According to DD-PBE0 on HSE06 geometries, a W dopant on a Hf site neighboring a La dopant on a Zr site in ordered Hf0.5Zr0.5O2 in Pc (polar orthorhombic phase, Hf and Zr in alternate (001) planes, charge -2, spin 3/2, about C1 symmetry, nucleus: W with 6 O at 2.05 to 2.21 Å, part of the defect and with the most spin) (remark: transition-metal guests' couplings missed their lab check; much of the isotropic part may be the PAW potential's error; the PAW potential made test molecules' isotropic parts too large; the orbital term is left out, and may be large; the isotropic part lacks core polarization) has an isotropic component of the ¹⁸³W hyperfine interaction of -128 MHz.
At the RPBE//r²SCAN+rVV10 level, the reaction O-AlBr2* + NH3 → O-AlBr(NH2)* + HBr (co-reactant's ligand exchange; following O-H* + AlBr3 → O-AlBr2* + HBr; the grafted Al is bonded to one O and one OH of the surface) on (101)-oriented alpha-cristobalite SiO2 with a silanol number of 4.9 OH/nm2 (all single silanols) (simulation box cross-sectional area: 1.63 nm2) (remark: r2SCAN+rVV10 missed its lab check on barriers; a lower path may exist; the saddle covers only part of the step; the saddle may be that of another motion) shows an E(TS) − E(adsorbed reactants) of 2.12 eV and a transition state energy ETS referenced to the non-interacting reactants of 1.07 eV.
According to r²SCAN on r²SCAN+rVV10 geometries, one Kr atom in amorphous-phase InGaZnO4 (remark: not checked against measurements; a learned potential made the glass; in some cells a lower path may be missing, or the gas only turns or shifts at the saddle, or one of the path's saddles is unconfirmed, so the barrier may be too low) has an activation energy for permeation, from the gas phase to the top of the easiest path through the glass (median of 5 cells) of 5.11 eV.
According to LC-ωPBE-D3(BJ)/SMD//B3LYP-D4, Ti-N bond rupture in aqueous solution for the cluster Ti(OH)3-NHTi(OH)3 (model of the oxidized Ti nitride surface) attacked by HO2⁻ with its O-O bond left intact (extra explicit waters: 3, etchant: 1 M, path: new group binds to the metal first) (remark: this method missed its lab check; includes the metal's uptake of water; the metal may hold too few waters; forms with a further bridge, which can be much lower, were left out) has a G_rel of the 4th TS (Ti–N bond-breaking step, 25 °C, separated reactants as reference) of -68.8 kJ mol⁻¹ and a Gibbs free energy change from the separated reactants to the product complex at 25 °C of -149.7 kJ mol⁻¹.
According to PBEsol on rescaled r²SCAN geometries, an unsupported (100) film with a thickness of 0.22 nm, made of tantalum(III) nitride in Fm-3m (1-atom-thick layer) has a DOS at EF of 0.832 states/(eV atom).
At the HSE06 level, a regular O atom (as a self-trapping site) near the interface of amorphous HfO2 on amorphous SiO2 (within a-HfO2, 4.6 Å beyond interface 2, first shell of 2 Hf) (remark: one site in one model; the glass itself may hold the carrier; the defect moves or rebonds away from this site; not converged with the cell's size; this method missed its lab check) shows a +3/0 CTL referenced to the VBM of amorphous HfO2 of 0.89 eV, a trap depth below the conduction band of amorphous HfO2, +3/0 transition of 4.66 eV, a +3/0 CTL referenced to the VBM of amorphous SiO2 of 1.43 eV and a trap depth below the conduction band of amorphous SiO2, +3/0 transition of 6.04 eV.
At the RPBE//r²SCAN+rVV10 level, the reaction H2O(g) → O(surface) + H2(g) on initially bare Si-Co-Si-trilayer-terminated CoSi2(111) after adsorption of 24.6 O per nm² (periodic surface cell, 1.10 nm² in area) (remark: not checked against measurements; a rebuilt layer, which a real surface needn't reach; the slab may be too thin) shows an avg. reaction energy, zero to current coverage of -1.15 eV.
At the r²SCAN with HSE06 band edges level, a Bi dopant on a Ta site in anosovite-type tritantalum pentanitride (at the 4c position, 6 × N at ⟨d⟩ = 2.08 Å) (remark: a further charge may be stable) shows a highest stable charge q of 4 e and a lowest thermodynamically stable charge state of -2 e.
At the harmonic transition-state theory on optB88-vdW//rev-vdW-DF2 level, the elementary step Al(CH3)3* + * → Al(CH3)2* + CH3* on Pt(111) (remark: the same calculation in rev-vdW-DF2 missed its lab check on barriers; a bond is so stretched that an adsorbate may be little more than its pieces; a reactant or product has no intact minimum; further bonds break past the saddle) shows a log10 k_fwd (s⁻¹) at 200 °C of 12.1, a log10 k_fwd (s⁻¹) at 300 °C of 12.2 and a log10 k_fwd (s⁻¹) at 400 °C of 12.3.
At the ωB97M-V/SMD//B3LYP-D4 level, the transition state in the aqueous cleavage of the Hf-O bond of Hf(OH)3-OAl(OH)2(H2O) (a cluster model of doped or mixed HfO2) by OH⁻ (3 further explicit waters, etchant at 1 mol/L, hydrolysis; at this point: Hf-O breaks) shows a WBI of the Hf–O bond to the leaving group of 0.13.
At the PBEsol ΔSCF on r²SCAN+rVV10 geometries level, a C atom (bonded to 2 H, C and Si) of intact adsorbed (3-aminopropyl)triethoxysilane on a-Al2O3 with OH coverage of 7.2 nm⁻² (coverage 0.45 × 10¹⁴ cm⁻²) (remark: its lab check passed, but had no case like this; one small patch, and a learned potential made the glass; the surface is metastable, as it has a lower form) shows a C 1s binding energy (referenced to the vacuum level of the adsorbate-free surface, calibrated to one measured line) of 289.57 eV.
According to HSE06, a silicon vacancy near the interface of SiO2 with the (001) surface of relaxed Si0.5Ge0.5 (1.8 Å into the Si0.5Ge0.5 from interface 2, at a site bonded to 1 Ge + 1 O + 2 Si) (remark: one site in one model; this method missed its lab check) has a Fermi-contact term A_iso for Si-29, atom of highest spin density, q = -1 of -434.3 MHz.
According to TASK, a Se vacancy with added 2 H near the interface of amorphous Al2O3 on monolayer WSe2 (defect depth 1.6 Å from interface 1, host monolayer WSe2) (remark: one site in one model; shallow levels aren't counted; includes a wider rearrangement of the stack) has an equilibrium charge state at EF = E_VBM of monolayer WSe2 of 2 e and a lowest-energy charge state when the Fermi level is at the conduction band edge of the WSe2 monolayer of -2 e.
At the ωB97M-V/SMD//B3LYP-D4 with 12 explicit outer waters level, the aqueous-phase deprotonation reaction [La(C3H3O4)(H2O)8]²⁺ → [La(C3H2O4)(H2O)8]⁺ + H⁺ (ligand, in any protonation state: malonate) (remark: this method missed its lab check; the method's mean absolute error on like measurements is 1.6 log units) shows a pK_a at 25 °C of -0.8 and a standard reaction Gibbs energy at 25 °C of -4.3 kJ mol⁻¹.
According to r²SCAN-D4//ωB97X-D3(BJ), gaseous CoBr3 (name: cobalt tribromide) (remark: not checked against measurements; this method's vertical and adiabatic electronic energies are in an impossible order, so at least one is poor) has a VIE of 10.08 eV and an adiabatic ionization energy (AIE) including structural rearrangement of the cation of 10.41 eV.
At the PBEsol level, the band of the Al-C stretch of CH3 bonded to Al and Ru (mixed with the Al-O stretch of O bonded to Al and three Ru; the higher in wavenumber of 2 such; one mode per cell) at the reacting site after the step AlMe3 → AlMe2* + Me* on Ru(0001), with a quarter layer of O in hcp hollows (2×2) (1.0 nm² cell) (remark: the product may have lower forms) shows a mean length of the bonds involved in the stretch of 2.010 Å.
According to LAK on r²SCAN geometries, an O atom (bonded to 2 In and 1 Ga; 3.82 Å from the defect) at interstitial H (charge -1; as a hydroxyl; nearest metals Ga at 2.5 Å, In at 2.5 Å, In at 2.9 Å, In at 2.9 Å and Ga at 2.9 Å) in amorphous oxide of In and Ga in the atomic ratio 2:1 (remark: such values missed their lab check; a learned potential made the glass; metals trap two of the electrons, and in HSE06 such forms are almost never as stable as charge +1; includes a lasting rearrangement of the glass) has a nuclear quadrupole coupling constant C_Q of ¹⁷O of 4.78 MHz.
At the ωB97X-D3(BJ) level, ligand exchange between ReCl5 and SiH3N(CH3)2 to give Re(N(CH3)2)Cl4 and SiH3Cl in the gas phase shows a ΔS‡(298 K, 1 bar) from separated reactants on the triplet surface of -208.0 J/(mol K) and a zero-point energy contribution to the activation enthalpy relative to the separated reactants on the triplet pathway of 10.3 kJ mol⁻¹.
At the r²SCAN level, InSb (F-43m) with Sn on 1.56% of the In sites (2.3×10²⁰ cm⁻³) (periodic array of neutral dopants, at the undoped r2SCAN+rVV10 lattice) (remark: the same calculation in HSE06 missed its lab check) shows a change in the electron optical mass on including SOC (rigid bands of the undoped host filled with as many electrons) of 0.0 %.
According to LAK on r²SCAN geometries, an O atom (bonded to 1 In and 2 Ga; 3.40 Å from the defect) at interstitial H (charge +1; as a hydroxyl; nearest metals Ga at 2.4 Å, In at 2.8 Å, Ga at 2.8 Å, Ga at 3.0 Å and In at 3.1 Å) in amorphous 1:4:1 indium-gallium-zinc oxide (remark: such values missed their lab check; a learned potential made the glass) has a nuclear quadrupole coupling constant C_Q of ¹⁷O of 4.91 MHz.
According to rev-vdW-DF2, AlH(CH3) on RuAl(100), Al termination, precovered with 3.1 (Cp) per nm² (slab area 1.61 × 10⁻¹⁴ cm² per cell) (remark: this method missed its lab check on clean surfaces; the clean surface's cell may differ in width) has an adsorption energy difference from the bare surface (positive if weaker) of 0.04 eV.
According to HSE06, a Hf atom (bonded to 5 O at 2.00 to 2.18 Å and 1 H at 2.04 Å; bonded to the added H; 4.0 Å into the amorphous HfO2 from the SiO2/HfO2 interface nearest the channel's lower face) at interstitial H (charge -1; 3.7 Å into the amorphous HfO2 from the SiO2/HfO2 interface nearest the channel's lower face) in a stack of HfO2/SiO2/Si(110) (remark: one small model of the interface; includes a wider rearrangement of the stack) has a ground-state IAO charge of Hf of 1.50 e.
According to LDA, rutile TiO2 with 1 Gd for Ti and 1 F for O in 16 formula units (lowest arrangement found, stress-free, space group Cm, the ideal rutile cell's axes a ≤ b) (remark: not checked against measurements; the rutile cell can't hold a distortion that may lower it; the cell is polar, so this may be a frozen ferroelectric's response; undoped rutile TiO2 comes out much too soft; includes local shifts around the defects) has an ionic contribution to the polarization based on formal charges of 7.7 μC/cm².
At the HSE06 on r²SCAN geometries level, carbon on the aluminum sublattice at a threading mixed dislocation with b = 1/3⟨11-23⟩ in aluminium nitride in P6_3mc (Burgers vector b = 1/3⟨11-23⟩, ξ ∥ [0001], glide plane (1-100), most stable core structure found, defect spacing of 10.0 Å along the dislocation line) (remark: the same calculation in r2SCAN missed its lab check in Si; may not be converged with the cell's size) shows a defect–dislocation interaction energy, attraction counted as positive, Fermi energy 1.35 eV above the valence band edge of 4.40 eV and a defect–dislocation interaction energy, attraction counted as positive, Fermi energy 4.15 eV above the valence band edge of 5.15 eV.
According to rev-vdW-DF2, Hf(CpH)Cl2 adsorbed on Hf/N-terminated HfN(100) has a minimum bond length from adsorbed-species hafnium to surface nitrogen of 2.15 Å, a minimum Hf-Hf bond length between adsorbate and surface of 3.11 Å, a minimum bond length from adsorbed-species carbon to surface hafnium of 2.57 Å, a minimum bond length from adsorbed-species chlorine to surface hafnium of 2.62 Å, a max. Hf-C bond length (adsorbate) of 2.60 Å and a d_max(C-C) within the adsorbate of 1.56 Å.
At the DD-r²SCAN level, a S dopant on an O site neighboring an Al dopant on a Hf site in monoclinic hafnium(IV) oxide (lowest-energy structure taken separately for each charge) (remark: not checked against measurements) shows a V_rel (q = -1, EF = VBM) of 12.2 Å3, a V_rel (q = -1, EF = CBM) of 10.9 Å3, a biaxial strain coefficient of the formation energy ((001) plane, tensile strain positive) in charge state -1, Fermi energy at the valence-band maximum of -54 meV/% and a strain sensitivity of the charged-state formation energy at the VBM, q = -1, uniaxial tensile stress along [100], signed per unit tensile strain of -88 meV/%.
According to r²SCAN, an O atom (bonded to 1 In and 2 Ga at 1.84 to 2.09 Å) in amorphous oxide of In and Ga in the atomic ratio 1:2 (pristine, quenched model 5) (remark: such values missed their lab check; a learned potential made the glass) has a nuclear quadrupole coupling constant C_Q of ¹⁷O of 5.41 MHz and an EFG tensor asymmetry of 0.51.
At the PBEsol level, Au at the Σ5 (210)/[001] symmetric tilt GB in body-centred cubic Mo (1 solute atom per 0.89 nm²) (remark: only its sign in r2SCAN was checked against measurements) shows a solute-induced change in the work of separation per solute atom in the Rice-Wang model, solute staying where cleavage leaves it (negative = embrittling) of -0.27 eV.
According to HSE06 on r²SCAN geometries, a Ga atom (bonded to 4 O; 3.65 Å from the defect) at an O vacancy (charge +2; the missing O was bonded to 2 Ga and 2 Zn; nearest metals Ga at 2.2 Å, Zn at 2.4 Å, Zn at 2.5 Å, Ga at 2.6 Å and Ga at 3.2 Å) in amorphous oxide of Ga and Zn in the atomic ratio 1:1 (remark: such values missed their lab check; a learned potential made the glass) has a ⁷¹Ga QCC (C_Q) of -13.2 MHz.
At the r²SCAN level, interstitial I in dititanium nitride in P4_2/mnm (lowest-energy configuration, first shell of I: 8 Ti + 3 N, host Ti/N no longer on lattice sites) shows a Bader charge on I of -0.97 e and an I Bader volume of 23.5 Å3.
At the r²SCAN level, a Ga atom (bonded to 4 O; 3.93 Å from the defect) at interstitial H (charge -1; as H on metal; nearest metals Zn at 1.6 Å, Ga at 1.8 Å, Ga at 2.7 Å, Ga at 2.8 Å and Ga at 2.8 Å) in amorphous oxide of Ga and Zn in the atomic ratio 5:1 (remark: not checked against measurements; a learned potential made the glass; usually not the lowest form at this charge; without the cell's charged background, about 0.2 eV higher per unit of positive charge; with the core hole its sign may differ) shows a Ga 1s binding energy shift without final-state effects, relative to the Ga average in the defect-free film of 0.40 eV and an initial-state Ga 1s core-level shift (CLS) from the same atom's binding energy in the pristine structure of 0.04 eV.
According to DD-PBE0 on HSE06 geometries, interstitial Cr neighboring a Zn substitutional in c-elemental silicon (charge 0, spin 2, about Cs symmetry, nucleus: Si with 4 Si at 2.33 to 2.36 Å, 4.86 Å from the atom with the most spin, mean of 2 alike) has a Voronoi spin population of the atom of 0.015 electrons.